First-principles data

Calculations on NbMoGe2 (P3m1) with PET-OMat-S (machine-learned potential) yield a mean atomic volume of 16.7 Å³/atom.
With hybrid DFT (HSE06), we obtain for Cd1 S2 Te3 Zn4 (R3m, rhombohedral) (under biaxial strain of +1.6% in the (10-10) plane) a calculated lowest direct bandgap of 1.174 eV, a ΔE vs. the undeformed cell of 3.972 meV/atom and a mean biaxial stress (tension positive) of 1.487 GPa.